Calculated properties

Task: estimate the CCSD(T) with measured sublimation enthalpies result for the reaction Rh(hfac)(CO)2(g) + 5/3 O3(g) → Rh(s) + 5/2 CF2O(g) + 2 CO2(g) + 5/2 CO(g) + HF(g) (hfac: hexafluoroacetylacetonate).
Answer: heat of reaction at 298 K (ΔH) -12.74 eV

Q: What does CCSD(T) with measured sublimation enthalpies and rev-vdW-DF2's formation energy of the solid give for the reaction Ti(CH3)2Cp2(g) + 2/3 Si3H8(g) → TiSi2(s) + 2 CpH(g) + 1/2 C2H4(g) + 5/3 H2(g) + CH4(g)?
A: The heat of reaction at 298 K (ΔH) is -0.57 eV.

Task: estimate the ωB97M(2) with measured sublimation enthalpies and rev-vdW-DF2's formation energy of the solid result for the reaction ScCp3(g) + SiH3N(CH3)2(g) → ScSi(s) + 3 CpH(g) + CH3NCH2(g) + 1/2 H2(g) (remark: the same calculation in ωB97M-V missed its lab check).
Answer: heat of reaction at 298 K (ΔH) 3.02 eV

Task: estimate the ωB97M-V with measured sublimation enthalpies result for the reaction Ni(CH2CHCH2)Cp(g) + (CH3)2NNH2(g) → Ni(s) + 8/3 CH3CHCH2(g) + 2 HCN(g) (remark: this method missed its lab check).
Answer: heat of reaction at 298 K (ΔH) -0.50 eV

Task: estimate the ωB97M(2) with measured sublimation enthalpies result for the reaction CoCp(CO)2(g) + 12 H2O(g) → Co(s) + 7 CO2(g) + 29/2 H2(g) (remark: the same calculation in ωB97M-V missed its lab check).
Answer: heat of reaction at 298 K (ΔH) 5.25 eV

Q: What does ωB97M-V with measured sublimation enthalpies give for the reaction Mo(C6H6)2(g) → Mo(s) + C6H6(g) + 3 C2H2(g) (remark: this method missed its lab check)?
A: The heat of reaction at 298 K (ΔH) is 4.35 eV.

Q: What does ωB97M(2) with measured sublimation enthalpies and rev-vdW-DF2's formation energy of the solid give for the reaction MoH2Cp2(g) + 2 SiH4(g) → MoSi2(s) + 10/3 C2H2(g) + 10/3 CH4(g) (remark: the same calculation in ωB97M-V missed its lab check)?
A: The heat of reaction at 298 K (ΔH) is 1.04 eV.

Task: estimate the ωB97M(2) with measured sublimation enthalpies result for the reaction Ru(CH2CHCHCH2)(CO)3(g) + 4 HCHO(g) → Ru(s) + 2 C2H2(g) + 7 CO(g) + 5 H2(g) (remark: the same calculation in ωB97M-V missed its lab check).
Answer: heat of reaction at 298 K (ΔH) 5.91 eV

Q: What does ωB97M-V with measured sublimation enthalpies give for the reaction Ir(acac)3(g) + 3/4 B2H6(g) → Ir(s) + 3/2 BH2OC(CH3)(CHC(CH3)(O))(g) + 3 C2H4(g) + 3/2 CO2(g) (acac: acetylacetonate) (remark: this method missed its lab check)?
A: The heat of reaction at 298 K (ΔH) is -0.68 eV.

Q: What does ωB97M-V with measured sublimation enthalpies give for the reaction WH2Cp2(g) + 1/4 CH3CH(CH3)OH(g) → W(s) + 7/2 CH3CCH(g) + 1/4 CO(g) (remark: this method missed its lab check)?
A: The heat of reaction at 298 K (ΔH) is 4.22 eV.

Q: What does ωB97M(2) with measured sublimation enthalpies give for the reaction Cu(acac)2(g) + CH3CH2OH(g) → Cu(s) + 2 Hacac(g) + CH3CHO(g) (Hacac: acetylacetone (enol), acac: acetylacetonate) (remark: the same calculation in ωB97M-V missed its lab check)?
A: The heat of reaction at 298 K (ΔH) is -0.21 eV.

Q: What does CCSD(T) with measured sublimation enthalpies and rev-vdW-DF2's formation energy of the solid give for the reaction 3 MoI4(g) + 2 SiH3N(CH3)2(g) → Mo3Si(s) + SiI4(g) + 2 CH3NCH2(g) + 8 HI(g)?
A: The heat of reaction at 298 K (ΔH) is -1.19 eV.

Task: estimate the CCSD(T) with measured sublimation enthalpies result for the reaction Pt(MeCp)(CH3)3(g) + 26 H2O2(g) → Pt(s) + 9 CO2(g) + 34 H2O(g).
Answer: heat of reaction at 298 K (ΔH) -87.61 eV

Task: estimate the CCSD(T) with measured sublimation enthalpies and rev-vdW-DF2's formation energy of the solid result for the reaction ScCp3(g) + 6 Al(CH3)3(g) → Al3Sc(s) + 3 AlCp(g) + 18 CH3(g).
Answer: heat of reaction at 298 K (ΔH) 34.37 eV

Q: What does ωB97M(2) with measured sublimation enthalpies and rev-vdW-DF2's formation energy of the solid give for the reaction 5 Ti(N(CH3)2)4(g) + 3/2 Si3H8(g) → Ti5Si3(s) + 20 CH3NCH2(g) + 13 H2(g) + 3/2 SiH4(g) (remark: the same calculation in ωB97M-V missed its lab check)?
A: The heat of reaction at 298 K (ΔH) is 21.63 eV.